Simulation summary

LAK on r2SCAN geometries predicts that an In atom (neighbours O at 2.05, 2.09, 2.14, 2.15 and 2.28 Å; nearest metal Zn at 2.83 Å; 4.32 Å from the defect) at an O vacancy (charge +1; the missing O was bonded to 1 In, 1 Ga and 1 Zn; nearest metals In at 2.0 Å, Zn at 2.0 Å, Ga at 2.6 Å, Ga at 3.2 Å and In at 3.8 Å) in amorphous InGaZnO4 (cooled at 3 K/ps) (remark: not checked against measurements; a learned potential made the glass; it may ionize in a larger cell; the isotropic part lacks core polarization; this form is never the stable one in HSE06) has a Fermi contact term for ¹¹⁵In of 94.0 MHz, a ¹¹⁵In A-tensor principal value (smallest by absolute value) of 92.0 MHz, a ¹¹⁵In hyperfine coupling tensor principal component (intermediate in magnitude) of 92.0 MHz and a principal value of A(¹¹⁵In) with the largest magnitude of 98.0 MHz.

LAK on r2SCAN geometries gives an In atom (neighbours O at 2.03, 2.16, 2.18 and 2.27 Å; nearest metal Zn at 2.80 Å; 1.98 Å from the defect) with the most spin in its sphere at an O vacancy (charge +1; the missing O was bonded to 1 In and 2 Zn; nearest metals Zn at 1.5 Å, In at 2.0 Å, Zn at 2.6 Å, Zn at 3.3 Å and Zn at 3.4 Å) in a-InGaZnO (In:Ga:Zn = 2:1:3) (remark: not checked against measurements; a learned potential made the glass; it may ionize in a larger cell; the isotropic part lacks core polarization; this form is never the stable one in HSE06) a Fermi contact term for ¹¹⁵In of 2058 MHz, a ¹¹⁵In A-tensor principal value (smallest by absolute value) of 1993 MHz, a ¹¹⁵In hyperfine coupling tensor principal component (intermediate in magnitude) of 1999 MHz and a principal value of A(¹¹⁵In) with the largest magnitude of 2181 MHz.

r2SCAN predicts that an In atom (neighbours O at 2.12, 2.13, 2.14 and 2.16 Å; nearest metal Zn at 2.77 Å; 2.59 Å from the defect) at an O vacancy holding one H (charge 0; as H on metal; the missing O was bonded to 1 In, 1 Ga and 2 Zn; nearest metals Ga at 1.6 Å, Zn at 1.9 Å, In at 2.6 Å, Zn at 2.6 Å and Zn at 3.6 Å) in a-InGaZnO (In:Ga:Zn = 1:3:2) (remark: not checked against measurements; a learned potential made the glass; it may ionize in a larger cell; this method's Ga and In couplings were 30 to 70% too small in two measured radicals; the isotropic part lacks core polarization; this form is never the stable one in HSE06) has a Fermi contact term for ¹¹⁵In of 1914 MHz, a ¹¹⁵In A-tensor principal value (smallest by absolute value) of 1855 MHz, a ¹¹⁵In hyperfine coupling tensor principal component (intermediate in magnitude) of 1860 MHz and a principal value of A(¹¹⁵In) with the largest magnitude of 2028 MHz.

HSE06 on r2SCAN geometries gives an In atom (neighbours O at 2.02, 2.10, 2.20, 2.21 and 2.26 Å; nearest metal Ga at 3.16 Å; 2.41 Å from the defect) at an O vacancy (charge +1; the missing O was bonded to 3 In and 1 Ga; nearest metals Ga at 1.9 Å, In at 2.1 Å, In at 2.4 Å, In at 2.5 Å and In at 3.7 Å) in amorphous indium-gallium oxide (3:1 In:Ga) (remark: not checked against measurements; a learned potential made the glass; this method's Ga and In couplings were 30 to 70% too small in two measured radicals; the isotropic part lacks core polarization; this form is never the stable one in HSE06) a Fermi contact term for ¹¹⁵In of 79.3 MHz, a ¹¹⁵In A-tensor principal value (smallest by absolute value) of 74.2 MHz, a ¹¹⁵In hyperfine coupling tensor principal component (intermediate in magnitude) of 75.9 MHz and a principal value of A(¹¹⁵In) with the largest magnitude of 87.8 MHz.

r2SCAN predicts that an In atom (neighbours O at 2.08, 2.08, 2.09, 2.10 and 2.26 Å; nearest metal Ga at 3.29 Å; 6.06 Å from the defect) at an O vacancy holding one H (charge 0; as H on metal; the missing O was bonded to 2 In and 1 Ga; nearest metals Ga at 1.8 Å, In at 2.3 Å, In at 2.6 Å, In at 3.7 Å and In at 3.7 Å) in amorphous indium-gallium oxide (1:1 In:Ga) (remark: not checked against measurements; a learned potential made the glass; it may ionize in a larger cell; this method's Ga and In couplings were 30 to 70% too small in two measured radicals; the isotropic part lacks core polarization; this form is never the stable one in HSE06) has a Fermi contact term for ¹¹⁵In of 118 MHz, a ¹¹⁵In A-tensor principal value (smallest by absolute value) of 116 MHz, a ¹¹⁵In hyperfine coupling tensor principal component (intermediate in magnitude) of 116 MHz and a principal value of A(¹¹⁵In) with the largest magnitude of 121 MHz.

HSE06 on r2SCAN geometries gives an In atom (neighbours O at 2.08, 2.09, 2.17, 2.23 and 2.28 Å; nearest metal Zn at 3.08 Å; 2.8 Å from the defect) at interstitial H (charge 0; as H on metal; nearest metals Zn at 1.7 Å, Zn at 1.8 Å, In at 2.8 Å, Zn at 2.9 Å and Zn at 3.3 Å) in amorphous indium-zinc oxide (1:2 In:Zn) (remark: a learned potential made the glass; the structure isn't a minimum in HSE06; this method's Ga and In couplings were 30 to 70% too small in two measured radicals; the isotropic part lacks core polarization; this form is never the stable one in HSE06) a Fermi contact term for ¹¹⁵In of -40.8 MHz, a ¹¹⁵In A-tensor principal value (smallest by absolute value) of -39.8 MHz, a ¹¹⁵In hyperfine coupling tensor principal component (intermediate in magnitude) of -40.6 MHz and a principal value of A(¹¹⁵In) with the largest magnitude of -41.9 MHz.

HSE06 on r2SCAN geometries gives an In atom (neighbours O at 2.11, 2.16, 2.20, 2.25, 2.25 and 2.26 Å; nearest metal Zn at 3.03 Å; 4.66 Å from the defect) at an O vacancy (charge +1; the missing O was bonded to 1 In, 1 Ga and 2 Zn; nearest metals Ga at 1.7 Å, Zn at 2.2 Å, In at 2.4 Å, Zn at 2.9 Å and Ga at 3.2 Å) in amorphous In-Ga-Zn oxide (In:Ga:Zn = 1:1:2) (remark: not checked against measurements; a learned potential made the glass; this method's Ga and In couplings were 30 to 70% too small in two measured radicals; the isotropic part lacks core polarization; this form is never the stable one in HSE06) a Fermi contact term for ¹¹⁵In of 44.7 MHz, a ¹¹⁵In A-tensor principal value (smallest by absolute value) of 41.1 MHz, a ¹¹⁵In hyperfine coupling tensor principal component (intermediate in magnitude) of 41.3 MHz and a principal value of A(¹¹⁵In) with the largest magnitude of 51.7 MHz.

HSE06 on r2SCAN geometries gives an In atom (neighbours O at 2.05, 2.12, 2.12, 2.15, 2.19 and 2.61 Å; nearest metal Zn at 3.12 Å; 4.78 Å from the defect) at an O vacancy (charge +1; the missing O was bonded to 2 In and 1 Zn; nearest metals In at 2.0 Å, Zn at 2.1 Å, In at 2.2 Å, Ga at 3.5 Å and In at 3.5 Å) in a-InGaZnO (In:Ga:Zn = 4:2:3) (remark: not checked against measurements; a learned potential made the glass; it may ionize in a larger cell; this method's Ga and In couplings were 30 to 70% too small in two measured radicals; the isotropic part lacks core polarization; this form is never the stable one in HSE06) a Fermi contact term for ¹¹⁵In of 75.1 MHz, a ¹¹⁵In A-tensor principal value (smallest by absolute value) of 73.5 MHz, a ¹¹⁵In hyperfine coupling tensor principal component (intermediate in magnitude) of 73.7 MHz and a principal value of A(¹¹⁵In) with the largest magnitude of 78.1 MHz.

r2SCAN predicts that an In atom (neighbours O at 2.12, 2.15, 2.17 and 2.27 Å; nearest metal Zn at 3.16 Å; 1.84 Å from the defect) with the most spin in its sphere at an O vacancy (charge +1; the missing O was bonded to 1 In and 2 Zn; nearest metals Zn at 1.8 Å, In at 1.8 Å, Zn at 1.9 Å, Ga at 3.5 Å and Ga at 3.7 Å) in a-InGaZnO (In:Ga:Zn = 1:2:1) (remark: not checked against measurements; a learned potential made the glass; this method's Ga and In couplings were 30 to 70% too small in two measured radicals; the isotropic part lacks core polarization; this form is never the stable one in HSE06) has a Fermi contact term for ¹¹⁵In of 4193 MHz, a ¹¹⁵In A-tensor principal value (smallest by absolute value) of 4118 MHz, a ¹¹⁵In hyperfine coupling tensor principal component (intermediate in magnitude) of 4122 MHz and a principal value of A(¹¹⁵In) with the largest magnitude of 4339 MHz.

LAK on r2SCAN geometries gives an In atom (neighbours O at 2.07, 2.07, 2.07 and 2.12 Å; nearest metal Ga at 3.06 Å; 2.43 Å from the defect) at an O vacancy (charge +1; the missing O was bonded to 3 In and 1 Zn; nearest metals Zn at 1.9 Å, In at 2.0 Å, In at 2.4 Å, In at 2.7 Å and Zn at 3.5 Å) in a-InGaZnO (In:Ga:Zn = 2:1:1) (remark: not checked against measurements; a learned potential made the glass; the isotropic part lacks core polarization; this form is never the stable one in HSE06) a Fermi contact term for ¹¹⁵In of 45.0 MHz, a ¹¹⁵In A-tensor principal value (smallest by absolute value) of 28.0 MHz, a ¹¹⁵In hyperfine coupling tensor principal component (intermediate in magnitude) of 31.0 MHz and a principal value of A(¹¹⁵In) with the largest magnitude of 77.0 MHz.

r2SCAN predicts that an In atom (neighbours O at 2.06, 2.09, 2.13, 2.19 and 2.34 Å; nearest metal Zn at 3.13 Å; 4.54 Å from the defect) at an O vacancy (charge +1; the missing O was bonded to 2 In and 2 Zn; nearest metals Zn at 2.0 Å, Zn at 2.0 Å, In at 2.5 Å, In at 2.7 Å and Zn at 2.8 Å) in a-InGaZnO (In:Ga:Zn = 5:1:3) (remark: not checked against measurements; a learned potential made the glass; it may ionize in a larger cell; this method's Ga and In couplings were 30 to 70% too small in two measured radicals; the isotropic part lacks core polarization; this form is never the stable one in HSE06) has a Fermi contact term for ¹¹⁵In of 129 MHz, a ¹¹⁵In A-tensor principal value (smallest by absolute value) of 128 MHz, a ¹¹⁵In hyperfine coupling tensor principal component (intermediate in magnitude) of 128 MHz and a principal value of A(¹¹⁵In) with the largest magnitude of 132 MHz.

HSE06 on r2SCAN geometries gives an In atom (neighbours O at 2.06, 2.09, 2.11, 2.11 and 2.29 Å; nearest metal Zn at 3.10 Å; 2.42 Å from the defect) at an O vacancy (charge +1; the missing O was bonded to 3 In; nearest metals In at 2.2 Å, In at 2.2 Å, In at 2.4 Å, Zn at 3.2 Å and Zn at 3.4 Å) in amorphous indium-zinc oxide (1:1 In:Zn) (remark: not checked against measurements; a learned potential made the glass; it may ionize in a larger cell; this method's Ga and In couplings were 30 to 70% too small in two measured radicals; the isotropic part lacks core polarization; this form is never the stable one in HSE06) a Fermi contact term for ¹¹⁵In of 154 MHz, a ¹¹⁵In A-tensor principal value (smallest by absolute value) of 148 MHz, a ¹¹⁵In hyperfine coupling tensor principal component (intermediate in magnitude) of 148 MHz and a principal value of A(¹¹⁵In) with the largest magnitude of 167 MHz.